DFT results

With PBEsol, we obtain for Sr3AsIBr2 (P4/mmm) a volume of 35.3 Å³ per atom.

Calculations on NiZn2Al6 (No. 189) with r²SCAN yield a volume of 14.9 Å³ per atom.